{"compound": "amorphous Ga-Zn oxide (Ga:Zn = 5:1)", "system": "Ga atom (bonded to 5 O at 1.90 to 1.98 Å), defect-free, quenched sample 3", "method": "LAK on r2SCAN geometries", "remark": "such values missed their lab check; a learned potential made the glass", "⁷¹Ga quadrupole coupling constant (C_Q) [MHz]": -13.9}